Calculated properties

| compound | system | functional | remark | reactive adsorption energy from the gas (negative if exothermic) [eV] |
|---|---|---|---|---|
| BF3 adsorbed on bare rutile-phase SnO2(110) | coverage 0.78 per nm², reacted: split into BF2 (on O and Sn) and F (on Sn), 1 B-F bond opened | ωB97M-V//r²SCAN+rVV10 | not checked against measurements; depends on the slab's thickness; other products may be lower | -2.34 |
| W(CO)6 adsorbed on bare GaN(10-10) | coverage 1.01 per nm², reacted: split into WC6O5 (on Ga and N) and O (on Ga), 1 C-O bond opened | HSE06-D3//r²SCAN+rVV10 | not checked against measurements; other products may be lower | -4.28 |
| SiHCl3 on a fluorinated bixbyite Y2O3(111) slab with 3.1 F in bridging sites per nm² | coverage 0.52 per nm², reacted: split into SiHCl2 (on O and Y) and Cl (on Y), 1 Si-Cl bond opened | r²SCAN+rVV10 | not checked against measurements; other products may be lower | -3.20 |
| CF2 adsorbed on Pt(111), with a quarter layer of O in fcc hollows (2×2) | coverage 0.94 per nm², reacted: COF2 (with O from the surface, unbound) | vdW-DF2 | not checked against measurements; other products may be lower | -3.02 |
| WF6 on the pristine TiO2-terminated (001) surface of tetragonal SrTiO3 | coverage 0.83 per nm², reacted: split into WOF5 (with O from the surface, on Ti) and F (on Sr and Ti), 1 W-F bond opened | RPBE-D3//r²SCAN+rVV10 | not checked against measurements; the real surface's reconstruction is left out; other products may be lower | -2.46 |
| SiH3(NMe2) adsorbed on α-cristobalite SiO2(101) with 4.9 OCH3 per nm² | coverage 0.61 per nm², reacted: split into SiH3 (on O) and C3H9N (with CH3 from the surface, unbound), 1 Si-N bond opened | HSE06-D3//r²SCAN+rVV10 | not checked against measurements; other products may be lower | -1.65 |
| Ta(NMe2)5 adsorbed on Ge(100)-(2×1), with one OH and one H on each dimer, and every OH on the same side of the row | coverage 0.78 per nm², reacted: split into TaC8H25N4O (with OH from the surface, unbound) and C2H6N (on Ge), 1 Ta-N bond opened | ωB97M-V//r²SCAN+rVV10 | not checked against measurements; other products may be lower | -1.30 |
| SF6 adsorption on Si0.5Ge0.5(100), each dimer OH-terminated at Si and H-terminated at Ge, in an alternating (zigzag) arrangement along the row | coverage 0.82 per nm², reacted: split into SF4 (unbound) and 2 × F (on Si), 2 S-F bonds opened | r²SCAN+rVV10 | not checked against measurements; one random arrangement of the alloy; other products may be lower | -3.32 |
| Si2Cl6 on clean In0.5Ga0.5As(110) | coverage 0.69 per nm², reacted: split into Si2Cl5 (on As) and Cl (on Ga), 1 Si-Cl bond opened | rev-vdW-DF2//r²SCAN+rVV10 | the same calculation in r2SCAN+rVV10 missed its lab check; the alloy is an ordered stand-in; other products may be lower | -1.20 |
| SF6 on clean GaAs(110) | coverage 0.74 per nm², reacted: split into SF3 (unbound) and 3 × F (on Ga), 3 S-F bonds opened | rev-vdW-DF2//r²SCAN+rVV10 | the same calculation in r2SCAN+rVV10 missed its lab check; other products may be lower | -2.91 |
| SiH2(NHtBu)2 adsorbed on fluorinated bixbyite In2O3(111), with 3.4 bridging F per nm² | coverage 0.56 per nm², reacted: split into SiC8H21N2 (on In and O) and H (on O), 1 Si-H bond opened | rev-vdW-DF2//r²SCAN+rVV10 | not checked against measurements; electrons probably enter the slab's conduction band, so it's sensitive to the cell and method; other products may be lower | -2.75 |
| Zr(NEtMe)4 adsorbed on β-Si3N4(0001) with 6.0 OH and 6.0 NH per nm² | coverage 0.67 per nm², reacted: ZrC12H33N4 (with H from the surface, on O) | r²SCAN+rVV10 | not checked against measurements; the surface is metastable, as it has a lower form; other products may be lower | -2.01 |
| acetic acid adsorbed on hydroxylated monoclinic ZrO2(001), with 7.5 bridging OH per nm² | coverage 0.93 per nm², reacted: split into C2H3O2 (on Zr) and H (on O), 1 O-H bond opened | ωB97M-V//r²SCAN+rVV10 | not checked against measurements; other products may be lower | -1.61 |
| MeOH adsorbed on bare diamond(100), with symmetric dimers (2×1) | coverage 0.99 per nm², reacted: split into CH3O (on C) and H (on C), 1 O-H bond opened | rev-vdW-DF2//r²SCAN+rVV10 | the same calculation in r2SCAN+rVV10 missed its lab check; other products may be lower | -3.29 |
| OH on clean TiC(100) | coverage 0.82 per nm², reacted: split into O (on C and Ti) and H (on C), 1 O-H bond opened | RPBE | the same calculation in r2SCAN+rVV10 missed its lab check; other products may be lower | -3.10 |
| SiHMe3 adsorbed on hydroxylated wurtzite ZnO(0001), with 5.6 bridging OH per nm² | coverage 0.92 per nm², reacted: split into SiC3H9 (on O) and H (on Zn), 1 Si-H bond opened | HSE06-D3//r²SCAN+rVV10 | not checked against measurements; the slab has an unscreened polarization field; other products may be lower | -1.70 |
| SiHMe3 adsorbed on fluorinated rutile TiO2(110), with 5.2 terminal F and 5.2 bridging F per nm² | coverage 0.87 per nm², reacted: split into SiC2H6F2 (with F2 from the surface, unbound) and CH4 (unbound), 1 Si-H and 1 Si-C bonds opened and 1 C-H bond formed | rev-vdW-DF2//r²SCAN+rVV10 | not checked against measurements; electrons probably enter the slab's conduction band, so it's sensitive to the cell and method; depends on the slab's thickness; the surface is metastable, as it has a lower form; other products may be lower | -3.25 |
| SiF4 adsorbed on the clean β-Ga2O3(010) surface | coverage 0.73 per nm², reacted: split into SiF3 (on Ga and O) and F (on Ga), 1 Si-F bond opened | HSE06-D3//r²SCAN+rVV10 | not checked against measurements; the surface is metastable, as it has a lower form; other products may be lower | -2.60 |
| hexafluorobutadiene adsorbed on aminated monoclinic HfO2(001), with 3.8 bridging NH2 and 3.8 bridging OH per nm² | coverage 0.95 per nm², reacted: split into C4F5 (on O) and F (on Hf), 1 C-F bond opened | RPBE-D3//r²SCAN+rVV10 | not checked against measurements; the surface is metastable, as it has a lower form; other products may be lower | -1.74 |
| SiMe3Cl adsorbed on hydroxylated α-Al2O3(0001), with 5.1 terminal OH and 5.1 bridging OH per nm² | coverage 0.73 per nm², reacted: split into SiC3H9 (on O) and Cl (on Al), 1 Si-Cl bond opened | HSE06-D3//r²SCAN+rVV10 | not checked against measurements; other products may be lower | -1.58 |
| SiMe3Cl adsorbed on bare tetragonal W2N(001), of the β-Mo2N type | coverage 0.68 per nm², reacted: split into SiCH3 (on W), 2 × CH3 (on W) and Cl (on W), 2 Si-C and 1 Si-Cl bonds opened | r²SCAN+rVV10 | this method missed its lab check; the surface is metastable, as it has a lower form; other products may be lower | -3.63 |
| WF6 on a hydroxylated MgO(111) slab, bridging OH density 13.1 nm⁻² | coverage 1.09 per nm², reacted: split into WOF5 (with O from the surface, unbound) and F (on Mg), 1 W-F bond opened | RPBE-D3//r²SCAN+rVV10 | not checked against measurements; other products may be lower | -2.28 |